DFT results

CdO (Fm-3m), As substituting for O, 1 in every 16 substituted by SevenNet-0 (machine-learned potential) => substitution energy E_sub 3.36 eV